Computed values

With PBEsol, we obtain for ZnO in F-43m (+2% biaxial strain in the (111) plane) a longitudinal speed of sound in a polycrystal of 5.773 km/s, a transverse speed of sound in a polycrystal of 2.717 km/s and an elastic Debye temperature of 397.2 K. In the lab, unstrained ZnO (P63mc) shows a longitudinal speed of sound of 6.33 km/s. In the lab, unstrained ZnO (wurtzite, P63mc) shows a Debye temperature of 400 K (300 K). In the lab, unstrained ZnO (zincite, P63mc) shows a transverse speed of sound of 2.95 km/s.
Calculations on AlB2N3 in Cmc21 with PBEsol yield a mean distance from B to its 4 nearest neighbours of 1.587 Å.
Calculations on indium aluminum phosphide (In₂AlP₃) in Imm2 with PET-OMAD-S (machine-learned potential) yield a shear modulus (Hill average) of 32.87 GPa, a Young's modulus (Hill average) of 85.33 GPa, a Poisson's ratio (Hill average) of 0.298, a Vickers hardness (empirical estimate) of 4.964 GPa, a longitudinal speed of sound in a polycrystal of 5.276 km/s and a transverse speed of sound in a polycrystal of 2.831 km/s.
Calculations on Na3Li in Fm-3m with PET-OMAD-S (machine-learned potential) yield a bulk modulus of 9 GPa.
Calculations on ordered In₀.₂₅Al₀.₇₅P in I4̄2m with PBEsol yield a volume of 22 Å³ per atom.
With EAM (force field), we obtain for intermetallic AgCuAl in P3m1 a volume of 15 Å³ per atom.
Calculations on intermetallic PdAgSn₂ in P3̄m1 with PBEsol yield a density of 8.931 g/cm³, a mean distance to the nearest neighbour of 2.739 Å, a lattice constant a of 4.166 Å, a lattice constant c of 5.589 Å and a mean distance from the Ag site to its 8 nearest neighbours of 2.834 Å.
Calculations on rock-salt ScSb in Fm-3m with RPBE (remark: without LO-TO splitting) yield a highest zone-center phonon of 196 cm⁻¹.
With PBE, we obtain for Cd2ZnS3 in I-4m2 a volume of 24 Å³ per atom.
Calculations on indium gold palladium antimonide (InAuPdSb) in P3m1 with r2SCAN yield a formation energy of -0.4 eV per atom.
With rev-vdW-DF2, we obtain for α′-Ag3In in Pm-3m (at 5 GPa) a mean Fermi velocity of 12.71 10⁵ m/s.
Calculations on CaF2-type PtGa₂ with PBEsol yield an electrons' mean free path at 300 K of 7.756 nm.